Calculated properties

Calculations on an O adatom on Cu(100) with r2SCAN+rVV10 yield a distance to the nearest Cu atom (at the easiest hop's saddle) of 1.80 Å, a height above the clean surface's outermost atom (at the easiest hop's saddle) of 1.30 Å, a Bader charge (at the easiest hop's saddle) of -0.96 e and a magnitude of its Hirshfeld spin moment (at the easiest hop's saddle) of 0.00 μB.